Relaxed structures from a DFT study of these cases:
- an S vacancy with added H near the interface of amorphous HfO2 on monolayer MoS2
- an S vacancy near the interface of amorphous HfO2 on monolayer MoS2

They can include metastable forms and reference structures, such as a clean host or a free molecule. Learned potentials proposed many of the starting structures, and made any amorphous part.

A periodic cell (H9Hf46Mo16O96S31, charge -2, net moment 1 μB), relaxed in r2SCAN+rVV10:
198
Lattice="12.6898 0 0 0 10.9897 0 0 0 19.6023" pbc="T T T"
S 4.45 1.459 1.417
S 1.262 1.464 1.5
S 7.671 1.465 1.451
S 2.862 4.184 1.524
S 6.062 4.194 1.48
S 9.262 4.202 1.518
S 12.409 4.196 1.529
S 1.303 6.94 1.508
S 4.442 6.949 1.529
S 10.825 6.943 1.493
S 7.627 6.952 1.491
S 2.886 9.68 1.472
S 6.032 9.725 1.517
S 9.229 9.734 1.51
S 12.417 9.718 1.493
S 10.826 1.475 1.559
Mo 2.863 0.546 2.982
Mo 6.069 0.634 2.984
Mo 4.493 3.24 3.014
Mo 7.658 3.279 3.037
Mo 1.312 8.78 3.047
Mo 7.619 8.79 3.036
Mo 10.83 8.784 3.03
Mo 12.41 0.536 3.086
Mo 9.205 0.564 3.071
Mo 1.291 3.264 3.094
Mo 10.824 3.312 3.106
Mo 2.884 6.012 3.076
Mo 6.048 6.016 3.052
Mo 9.221 6.046 3.051
Mo 12.41 6.037 3.07
Mo 4.45 8.792 3.062
H 4.293 1.37 3.933
S 1.346 1.426 4.621
S 7.568 1.491 4.634
S 2.945 4.136 4.628
S 6.049 4.144 4.603
S 9.206 4.226 4.625
S 12.419 4.225 4.648
S 1.318 6.95 4.627
S 4.478 6.946 4.611
S 7.619 6.963 4.599
S 10.8 6.963 4.593
S 9.214 9.675 4.557
S 12.42 9.669 4.59
S 2.899 9.751 4.604
S 6.03 9.792 4.582
S 10.785 1.453 4.657
H 8.977 10.125 6.639
H 11.388 7.433 6.801
H 8.976 3.382 7.121
O 2.512 2.041 7.248
O 11.918 10.676 7.294
O 12.052 2.579 7.381
H 6.296 5.421 7.366
O 12.175 7.507 7.362
O 9.16 10.75 7.355
Hf 10.714 1.193 7.489
O 1.587 4.749 7.618
O 6.694 6.285 7.559
O 3.647 6.599 7.635
O 5.331 3.854 7.795
O 4.307 9.772 7.825
O 8.927 2.817 7.914
O 1.907 9.758 7.978
Hf 3.593 4.704 8.243
Hf 3.102 0.497 8.306
O 5.173 1.07 8.252
Hf 1.046 2.839 8.342
O 11.018 4.977 8.349
Hf 12.66 9.278 8.397
O 7.564 8.952 8.478
Hf 6.597 2.572 8.636
Hf 0.101 5.81 8.551
Hf 3.256 8.199 8.633
Hf 5.983 10.192 8.832
O 1.304 7.484 9.074
O 7.5 0.653 9.24
O 1.052 1.093 9.298
Hf 7.201 7.019 9.254
O 10.44 0.723 9.411
O 9.114 6.414 9.419
O 10.714 8.835 9.415
Hf 9.106 10.046 9.383
O 2.987 3.188 9.586
O 7.472 4.394 9.559
Hf 9.606 4.381 9.596
O 5.298 8.062 9.574
O 0.599 4.244 9.911
O 3.699 5.544 10.142
O 3.177 0.165 10.316
O 12.187 6.53 10.435
O 0.449 9.684 10.36
O 5.957 2.517 10.509
O 11.123 3.18 10.575
O 3.063 8.279 10.767
O 8.444 8.52 10.847
O 5.796 10.551 10.77
Hf 10.215 7.338 10.932
O 8.56 2.632 10.998
O 6.505 6.208 11.097
Hf 1.175 0.503 11.185
Hf 0.88 7.912 11.173
Hf 10.313 1.547 11.295
Hf 4.622 6.947 11.292
O 8.879 10.912 11.304
Hf 7.108 1.044 11.415
Hf 2.931 3.997 11.427
O 10.255 5.324 11.376
Hf 6.846 4.141 11.547
Hf 12.198 4.664 11.625
Hf 4.043 10.167 11.847
O 1.508 5.443 11.959
O 1.795 2.289 12.086
O 11.646 8.244 12.125
O 12.051 0.745 12.181
O 4.88 4.242 12.262
O 5.249 8.586 12.477
O 2.084 10.233 12.489
Hf 8.266 9.281 12.755
O 4.554 0.596 13.05
O 6.865 2.417 13.031
O 8.207 4.66 13.021
O 9.291 7.378 12.985
O 1.519 7.88 13.033
O 3.762 6.541 13.132
O 7.148 10.866 13.179
O 9.816 1.681 13.284
O 12.321 3.574 13.358
O 9.964 9.818 13.51
O 2.787 4.022 13.671
O 12.207 6.147 13.651
Hf 1.797 6.068 13.989
Hf 11.191 0.348 14.125
Hf 1.334 2.588 14.132
Hf 11.069 7.931 14.06
O 6.037 5.942 14.168
Hf 8.546 3 14.28
Hf 5.042 7.738 14.327
Hf 4.65 4.463 14.435
Hf 8.071 6.271 14.383
O 7.203 8.301 14.385
Hf 1.618 9.444 14.383
Hf 5.915 0.872 14.454
O 12.268 9.58 14.537
O 1.721 0.532 14.655
O 3.572 9.089 14.832
O 4.796 2.492 15.111
O 10.014 6.157 15.127
Hf 11.581 4.771 15.169
O 12.454 1.752 15.327
O 0.952 4.559 15.318
O 10.203 3.26 15.445
O 1.37 7.528 15.377
O 7.542 1.773 15.539
O 7.824 4.517 15.494
O 3.452 5.827 15.463
O 5.722 10.284 15.665
O 10.199 0.521 15.794
O 9.945 8.695 15.863
O 2.271 2.588 16.092
O 5.261 7.779 16.343
O 12.004 6.54 16.411
O 7.873 6.91 16.459
O 5.308 4.5 16.564
Hf 7.104 8.867 16.601
O 1.657 9.67 16.634
Hf 1.295 0.713 16.704
Hf 3.923 9.509 16.845
Hf 11.237 2.077 17.027
Hf 4.245 2.46 17.082
O 11.845 4.078 17.145
Hf 10.188 7.105 17.109
O 8.098 10.512 17.125
O 3.36 0.523 17.268
Hf 1.239 3.981 17.289
Hf 7.227 5.053 17.325
Hf 0.842 7.727 17.251
O 12.092 0.11 17.378
Hf 3.826 5.99 17.443
Hf 10.275 10.178 17.352
Hf 7.754 1.526 17.523
O 1.642 5.921 17.83
O 3.075 7.909 17.771
O 5.809 1.586 17.883
O 11.617 8.465 17.915
O 0.551 2.204 17.984
O 3.265 4.002 18.015
O 7.883 3.415 18.095
O 5.675 9.357 18.127
O 9.771 1.238 18.172
O 9.179 5.654 18.211
O 8.956 8.503 18.233
O 5.693 6.057 18.48
H 9.536 4.924 18.733
H 5.872 10.076 18.743
H 5.836 6.693 19.193
H 8.829 8.365 19.18

A periodic cell (H9Hf46Mo16O96S31, charge -1), relaxed in r2SCAN+rVV10:
198
Lattice="12.6898 0 0 0 10.9897 0 0 0 19.6023" pbc="T T T"
S 4.39 1.387 1.431
S 1.257 1.368 1.549
S 7.543 1.373 1.521
S 2.777 4.141 1.5
S 9.192 4.122 1.543
S 12.35 4.121 1.549
S 6.028 4.15 1.457
S 1.232 6.894 1.521
S 4.382 6.881 1.509
S 7.591 6.902 1.508
S 10.767 6.88 1.517
S 2.812 9.642 1.486
S 6.007 9.642 1.51
S 12.358 9.655 1.528
S 10.766 1.4 1.583
S 9.173 9.669 1.553
Mo 2.928 0.417 3.047
Mo 5.86 0.419 3.047
Mo 4.424 3.243 2.959
Mo 5.995 5.963 3.041
Mo 9.141 0.491 3.099
Mo 12.359 0.465 3.114
Mo 1.264 3.214 3.104
Mo 7.554 3.235 3.057
Mo 10.765 3.233 3.128
Mo 2.821 5.955 3.069
Mo 9.165 5.973 3.071
Mo 12.353 5.97 3.086
Mo 1.261 8.722 3.078
Mo 4.41 8.716 3.05
Mo 7.559 8.724 3.076
Mo 10.775 8.714 3.07
H 4.431 1.723 3.993
S 1.335 1.346 4.614
S 7.451 1.382 4.603
S 2.898 4.095 4.62
S 5.957 4.114 4.59
S 9.135 4.147 4.643
S 1.265 6.883 4.639
S 4.42 6.876 4.602
S 7.562 6.885 4.614
S 10.747 6.882 4.622
S 2.89 9.64 4.65
S 9.158 9.613 4.6
S 12.367 9.607 4.628
S 10.73 1.389 4.68
S 12.372 4.151 4.659
S 5.93 9.646 4.657
H 8.987 10.141 6.669
H 11.314 7.448 6.909
H 9.002 3.41 7.14
O 2.507 2.05 7.231
O 11.923 10.691 7.29
O 12.069 2.593 7.356
H 6.3 5.439 7.412
O 12.159 7.526 7.372
O 9.166 10.787 7.366
Hf 10.729 1.211 7.523
O 1.602 4.774 7.615
O 6.704 6.31 7.566
O 3.654 6.631 7.635
O 5.34 3.886 7.795
O 4.316 9.803 7.828
O 8.942 2.83 7.921
O 1.914 9.787 7.975
Hf 3.109 0.526 8.315
O 5.181 1.099 8.255
Hf 1.055 2.863 8.337
Hf 3.606 4.738 8.261
O 11.028 4.997 8.35
Hf 12.668 9.3 8.408
O 7.573 8.983 8.481
Hf 6.604 2.6 8.65
Hf 0.112 5.831 8.562
Hf 3.265 8.23 8.639
Hf 5.989 10.22 8.845
O 1.31 7.515 9.069
O 7.508 0.682 9.25
O 1.058 1.123 9.301
Hf 7.212 7.05 9.264
O 10.465 0.735 9.434
O 9.124 6.44 9.425
O 10.72 8.858 9.418
Hf 9.113 10.07 9.4
O 2.995 3.211 9.582
O 7.483 4.418 9.564
Hf 9.616 4.408 9.607
O 5.307 8.094 9.581
O 0.607 4.268 9.909
O 3.712 5.568 10.152
O 3.183 0.189 10.323
O 12.201 6.554 10.443
O 0.457 9.711 10.364
O 5.962 2.547 10.519
O 11.136 3.203 10.58
O 3.069 8.302 10.772
O 5.803 10.581 10.78
Hf 10.226 7.362 10.94
O 8.453 8.546 10.852
O 8.572 2.662 11.007
O 6.514 6.237 11.102
Hf 1.181 0.53 11.191
Hf 0.89 7.939 11.179
Hf 10.324 1.576 11.311
Hf 4.631 6.976 11.303
O 8.889 10.94 11.315
Hf 7.117 1.074 11.423
Hf 2.946 4.014 11.435
O 10.269 5.348 11.383
Hf 6.857 4.172 11.554
Hf 12.213 4.686 11.631
Hf 4.05 10.196 11.858
O 1.524 5.459 11.963
O 1.805 2.314 12.091
O 11.657 8.272 12.13
O 12.062 0.772 12.194
O 4.893 4.273 12.272
O 5.258 8.614 12.486
O 2.089 10.258 12.494
Hf 8.279 9.312 12.761
O 6.877 2.448 13.037
O 8.216 4.693 13.029
O 9.302 7.407 12.991
O 1.528 7.902 13.039
O 4.559 0.633 13.052
O 3.777 6.569 13.147
O 7.156 10.895 13.183
O 9.828 1.709 13.297
O 12.332 3.597 13.366
O 9.976 9.848 13.52
O 2.801 4.046 13.678
O 12.22 6.171 13.657
Hf 1.809 6.091 13.994
Hf 11.204 0.374 14.136
Hf 1.348 2.613 14.139
Hf 11.081 7.957 14.063
O 6.049 5.975 14.188
Hf 8.561 3.033 14.282
Hf 5.056 7.771 14.336
Hf 4.662 4.493 14.443
Hf 8.084 6.303 14.392
O 7.216 8.334 14.396
Hf 1.625 9.47 14.386
Hf 5.923 0.905 14.451
O 12.278 9.606 14.548
O 1.735 0.557 14.664
O 3.579 9.113 14.834
O 4.811 2.524 15.124
O 10.027 6.188 15.135
Hf 11.594 4.798 15.176
O 12.47 1.778 15.341
O 0.964 4.582 15.324
O 1.384 7.551 15.383
O 7.553 1.807 15.539
O 10.214 3.288 15.459
O 7.842 4.548 15.505
O 3.461 5.847 15.477
O 5.733 10.308 15.651
O 10.21 0.553 15.806
O 9.96 8.726 15.873
O 2.29 2.614 16.102
O 12.017 6.563 16.422
O 5.272 7.815 16.364
O 7.885 6.949 16.473
O 5.321 4.527 16.584
Hf 7.109 8.908 16.593
O 1.666 9.694 16.642
Hf 1.307 0.738 16.713
Hf 3.923 9.533 16.843
Hf 11.253 2.106 17.037
Hf 4.261 2.481 17.089
Hf 10.201 7.131 17.114
O 8.107 10.544 17.143
O 11.861 4.104 17.157
O 3.37 0.549 17.282
Hf 1.256 4.005 17.294
Hf 7.236 5.086 17.328
Hf 0.853 7.749 17.254
O 12.102 0.14 17.398
Hf 10.289 10.204 17.353
Hf 7.774 1.565 17.513
Hf 3.837 6.014 17.451
O 1.659 5.944 17.846
O 3.09 7.937 17.793
O 5.825 1.582 17.897
O 11.634 8.488 17.929
O 0.572 2.231 18.001
O 3.283 4.021 18.035
O 7.865 3.449 18.126
O 5.676 9.473 18.125
O 9.778 1.282 18.186
O 9.197 5.674 18.221
O 8.983 8.533 18.248
O 5.709 6.101 18.495
H 5.861 10.338 18.523
H 9.565 4.913 18.686
H 5.873 6.809 19.13
H 8.868 8.403 19.196

A periodic cell (H9Hf46Mo16O96S31, charge -1), relaxed in r2SCAN+rVV10:
198
Lattice="12.6898 0 0 0 10.9897 0 0 0 19.6023" pbc="T T T"
S 4.482 1.43 1.424
S 7.694 1.433 1.447
S 1.315 1.421 1.497
S 10.864 1.437 1.545
S 6.035 4.142 1.509
S 2.901 4.191 1.517
S 9.26 4.159 1.516
S 12.421 4.183 1.512
S 1.345 6.934 1.523
S 7.651 6.902 1.495
S 10.849 6.914 1.493
S 6.08 9.64 1.493
S 2.929 9.718 1.516
S 9.271 9.689 1.506
S 12.464 9.69 1.502
S 4.468 6.934 1.55
Mo 6.101 0.511 2.959
Mo 2.913 0.643 3.041
Mo 4.383 3.184 3.04
Mo 7.654 3.229 3.039
Mo 7.659 8.743 3.042
Mo 10.868 8.753 3.035
Mo 9.241 0.523 3.056
Mo 12.449 0.512 3.09
Mo 1.316 3.263 3.072
Mo 10.843 3.273 3.092
Mo 2.912 5.995 3.099
Mo 6.067 5.989 3.061
Mo 9.242 6.003 3.05
Mo 12.438 6.017 3.067
Mo 1.351 8.771 3.062
Mo 4.515 8.78 3.078
H 4.745 1.292 3.971
S 7.599 1.418 4.598
S 10.814 1.422 4.641
S 1.356 1.461 4.643
S 6.014 4.099 4.575
S 9.217 4.176 4.617
S 12.429 4.2 4.633
S 1.339 6.935 4.639
S 4.512 6.931 4.632
S 7.656 6.917 4.608
S 10.825 6.926 4.591
S 9.257 9.644 4.559
S 12.454 9.648 4.603
S 6.086 9.731 4.607
S 2.944 9.775 4.599
S 2.909 4.111 4.665
H 8.983 10.12 6.655
H 11.316 7.431 6.89
H 8.994 3.396 7.133
O 2.493 2.031 7.234
O 11.905 10.669 7.28
O 12.053 2.577 7.357
H 6.283 5.423 7.394
O 12.153 7.506 7.367
O 9.149 10.769 7.351
Hf 10.715 1.193 7.513
O 6.69 6.292 7.55
O 1.582 4.752 7.614
O 3.636 6.61 7.618
O 5.322 3.865 7.78
O 4.3 9.776 7.82
O 8.93 2.813 7.91
O 1.9 9.76 7.968
O 5.162 1.076 8.244
Hf 3.587 4.718 8.249
Hf 3.091 0.498 8.307
Hf 1.039 2.841 8.34
O 11.014 4.976 8.348
Hf 12.654 9.28 8.402
O 7.556 8.963 8.471
Hf 6.584 2.58 8.638
Hf 0.096 5.811 8.558
Hf 3.252 8.201 8.636
Hf 5.973 10.2 8.834
O 1.296 7.491 9.069
O 7.491 0.664 9.237
O 1.038 1.096 9.294
Hf 7.192 7.03 9.252
O 10.447 0.719 9.421
O 9.105 6.419 9.416
O 10.701 8.839 9.408
Hf 9.095 10.052 9.389
O 2.981 3.191 9.574
O 7.463 4.397 9.552
Hf 9.596 4.387 9.601
O 5.288 8.066 9.574
O 0.6 4.247 9.915
O 3.683 5.557 10.136
O 3.164 0.166 10.313
O 12.178 6.534 10.436
O 0.44 9.687 10.359
O 5.942 2.527 10.507
O 11.119 3.184 10.572
O 3.054 8.28 10.773
O 8.434 8.529 10.841
O 5.785 10.562 10.769
Hf 10.204 7.343 10.931
O 8.554 2.643 10.996
O 6.498 6.217 11.092
Hf 1.161 0.507 11.186
Hf 0.872 7.914 11.175
Hf 10.306 1.557 11.302
Hf 4.612 6.945 11.303
O 8.871 10.921 11.302
Hf 7.099 1.055 11.412
Hf 2.911 4.001 11.42
O 10.246 5.328 11.377
Hf 6.833 4.153 11.542
Hf 12.189 4.669 11.628
Hf 4.032 10.169 11.844
O 1.5 5.455 11.957
O 1.781 2.296 12.081
O 11.635 8.252 12.122
O 12.041 0.751 12.187
O 4.865 4.273 12.252
O 5.246 8.592 12.474
O 2.072 10.239 12.488
Hf 8.256 9.292 12.752
O 4.537 0.605 13.044
O 6.85 2.432 13.024
O 8.19 4.675 13.02
O 9.279 7.388 12.981
O 1.503 7.886 13.037
O 3.755 6.558 13.151
O 7.138 10.879 13.173
O 9.806 1.691 13.286
O 12.309 3.579 13.359
O 9.953 9.828 13.51
O 2.776 4.028 13.663
O 12.195 6.153 13.651
Hf 1.786 6.075 13.99
Hf 11.18 0.355 14.129
Hf 1.325 2.594 14.13
Hf 11.058 7.94 14.054
O 6.024 5.96 14.182
Hf 8.536 3.014 14.272
Hf 5.042 7.764 14.331
Hf 5.899 0.883 14.441
Hf 4.636 4.477 14.432
Hf 8.06 6.283 14.383
O 7.198 8.316 14.389
Hf 1.604 9.452 14.381
O 12.254 9.588 14.541
O 1.711 0.539 14.656
O 3.556 9.092 14.831
O 4.788 2.507 15.111
O 10.003 6.17 15.127
Hf 11.569 4.779 15.169
O 12.447 1.759 15.332
O 0.939 4.562 15.315
O 10.189 3.269 15.449
O 1.36 7.532 15.381
O 7.53 1.786 15.526
O 7.817 4.528 15.496
O 3.427 5.814 15.476
O 5.712 10.282 15.638
O 10.187 0.533 15.799
O 9.934 8.709 15.866
O 2.267 2.595 16.092
O 11.992 6.543 16.418
O 5.249 7.792 16.359
O 7.859 6.926 16.463
O 5.296 4.507 16.576
Hf 7.089 8.888 16.591
O 1.643 9.676 16.638
Hf 1.285 0.719 16.704
Hf 3.9 9.511 16.84
Hf 11.23 2.086 17.028
Hf 4.239 2.463 17.078
O 11.837 4.083 17.149
Hf 10.174 7.113 17.105
O 8.084 10.528 17.135
O 3.349 0.53 17.272
Hf 1.231 3.986 17.284
Hf 7.21 5.067 17.321
Hf 0.828 7.73 17.25
O 12.079 0.121 17.39
Hf 3.812 5.991 17.444
Hf 10.264 10.186 17.35
Hf 7.754 1.549 17.501
O 1.631 5.923 17.843
O 3.065 7.914 17.786
O 5.805 1.564 17.881
O 11.605 8.471 17.923
O 0.549 2.212 17.994
O 3.256 3.998 18.03
O 7.846 3.431 18.116
O 5.653 9.451 18.117
O 9.757 1.262 18.178
O 9.172 5.659 18.213
O 8.943 8.511 18.235
O 5.679 6.071 18.496
H 5.839 10.309 18.529
H 9.54 4.899 18.68
H 5.834 6.772 19.14
H 8.814 8.365 19.178

A periodic cell (H9Hf46Mo16O96S31, net moment 1 μB), relaxed in r2SCAN+rVV10:
198
Lattice="12.6898 0 0 0 10.9897 0 0 0 19.6023" pbc="T T T"
S 1.336 1.374 1.52
S 4.491 1.388 1.464
S 7.683 1.389 1.467
S 2.92 4.139 1.543
S 6.046 4.127 1.515
S 9.267 4.12 1.527
S 12.445 4.132 1.533
S 1.349 6.89 1.543
S 7.652 6.871 1.515
S 10.856 6.87 1.506
S 6.082 9.612 1.512
S 9.269 9.648 1.53
S 12.463 9.641 1.517
S 2.923 9.664 1.529
S 10.867 1.391 1.552
S 4.472 6.896 1.57
Mo 6.091 0.473 2.994
Mo 2.93 0.536 3.069
Mo 9.243 0.484 3.072
Mo 12.45 0.464 3.103
Mo 1.344 3.206 3.097
Mo 4.458 3.171 3.065
Mo 7.647 3.207 3.052
Mo 10.853 3.226 3.1
Mo 2.918 5.957 3.122
Mo 6.072 5.957 3.086
Mo 9.249 5.965 3.062
Mo 12.444 5.97 3.083
Mo 1.349 8.727 3.089
Mo 4.502 8.743 3.099
Mo 7.659 8.708 3.067
Mo 10.869 8.708 3.054
H 4.375 1.46 4.035
S 1.357 1.388 4.65
S 7.604 1.389 4.612
S 10.82 1.383 4.648
S 6.051 4.083 4.612
S 9.23 4.137 4.625
S 12.443 4.148 4.647
S 7.667 6.882 4.627
S 10.83 6.878 4.608
S 9.262 9.607 4.583
S 12.446 9.607 4.626
S 2.941 9.699 4.639
S 6.079 9.689 4.631
S 2.937 4.085 4.671
S 1.336 6.889 4.661
S 4.513 6.897 4.658
H 9 10.128 6.681
H 11.224 7.446 7.005
O 2.477 2.043 7.218
H 9.006 3.417 7.151
O 12.053 2.586 7.332
O 11.886 10.677 7.269
H 6.278 5.438 7.426
O 12.113 7.525 7.373
O 9.135 10.804 7.355
Hf 10.71 1.208 7.547
O 6.689 6.313 7.547
O 1.579 4.773 7.604
O 3.625 6.634 7.621
O 5.313 3.889 7.78
O 4.292 9.803 7.816
O 8.933 2.822 7.918
O 1.888 9.788 7.959
O 5.154 1.1 8.246
Hf 3.083 0.524 8.314
Hf 1.029 2.862 8.336
Hf 3.581 4.742 8.266
O 11.001 4.996 8.34
Hf 12.642 9.3 8.407
O 7.55 8.985 8.473
Hf 0.086 5.829 8.562
Hf 3.239 8.23 8.634
Hf 6.575 2.6 8.652
Hf 5.964 10.22 8.842
O 1.282 7.52 9.056
O 7.483 0.686 9.245
O 1.025 1.12 9.293
Hf 7.187 7.051 9.258
O 10.455 0.725 9.444
O 9.099 6.442 9.42
O 10.69 8.858 9.409
Hf 9.084 10.07 9.404
O 2.965 3.208 9.574
O 7.458 4.417 9.554
Hf 9.592 4.41 9.607
O 5.281 8.095 9.572
O 0.576 4.267 9.899
O 3.687 5.567 10.149
O 3.152 0.188 10.317
O 12.176 6.555 10.441
O 0.429 9.712 10.359
O 5.932 2.55 10.516
O 11.109 3.201 10.576
O 3.042 8.3 10.765
O 8.426 8.549 10.847
O 5.774 10.584 10.775
Hf 10.199 7.362 10.939
O 8.544 2.664 11.007
O 6.487 6.237 11.094
Hf 1.15 0.531 11.188
Hf 0.864 7.941 11.175
Hf 10.297 1.579 11.32
Hf 4.604 6.979 11.301
O 8.862 10.943 11.313
Hf 7.088 1.076 11.423
Hf 2.923 4.009 11.435
O 10.242 5.348 11.379
Hf 6.832 4.174 11.551
Hf 12.187 4.684 11.632
Hf 4.023 10.199 11.855
O 1.499 5.452 11.958
O 1.776 2.315 12.086
O 11.629 8.274 12.127
O 12.035 0.772 12.2
O 4.868 4.275 12.271
O 5.229 8.615 12.483
O 2.06 10.258 12.489
Hf 8.252 9.313 12.76
O 4.529 0.638 13.047
O 6.848 2.45 13.036
O 8.186 4.696 13.03
O 9.273 7.408 12.987
O 1.499 7.901 13.034
O 3.75 6.57 13.145
O 7.127 10.895 13.18
O 9.8 1.709 13.301
O 12.302 3.593 13.365
O 9.948 9.848 13.521
O 12.19 6.167 13.647
O 2.776 4.041 13.674
Hf 1.783 6.089 13.988
Hf 11.176 0.372 14.139
Hf 1.32 2.61 14.137
Hf 11.055 7.956 14.059
O 6.019 5.975 14.192
Hf 8.532 3.036 14.281
Hf 5.028 7.773 14.334
Hf 5.893 0.907 14.446
Hf 4.635 4.489 14.439
Hf 8.054 6.304 14.39
O 7.188 8.337 14.393
Hf 1.599 9.47 14.382
O 12.25 9.603 14.554
O 1.707 0.557 14.665
O 3.554 9.117 14.834
O 4.786 2.525 15.129
O 9.996 6.188 15.131
Hf 11.565 4.798 15.168
O 12.444 1.777 15.347
O 0.935 4.58 15.319
O 1.367 7.55 15.379
O 7.522 1.809 15.536
O 10.184 3.289 15.461
O 7.812 4.548 15.51
O 3.431 5.839 15.476
O 5.708 10.316 15.657
O 10.181 0.555 15.813
O 9.921 8.732 15.877
O 2.264 2.613 16.104
O 11.987 6.575 16.403
O 5.245 7.818 16.364
O 7.852 6.951 16.473
O 5.289 4.525 16.599
Hf 7.085 8.916 16.585
O 1.639 9.694 16.643
Hf 1.278 0.738 16.714
Hf 3.895 9.533 16.843
Hf 11.224 2.11 17.037
Hf 4.232 2.481 17.093
Hf 10.169 7.131 17.105
O 11.832 4.11 17.157
Hf 0.822 7.75 17.244
O 8.078 10.551 17.164
O 3.341 0.549 17.292
Hf 1.225 4.006 17.287
Hf 7.199 5.092 17.326
O 12.072 0.142 17.41
Hf 3.805 6.011 17.444
Hf 10.258 10.204 17.355
Hf 7.748 1.577 17.506
O 1.624 5.945 17.848
O 3.066 7.936 17.801
O 5.8 1.585 17.912
O 11.602 8.484 17.934
O 0.545 2.235 18.011
O 3.25 4.02 18.048
O 7.822 3.459 18.146
O 5.65 9.474 18.132
O 9.747 1.299 18.195
O 9.171 5.678 18.225
O 8.946 8.527 18.248
O 5.672 6.121 18.513
H 5.84 10.352 18.498
H 9.547 4.889 18.634
H 5.836 6.931 19.012
H 8.824 8.361 19.189
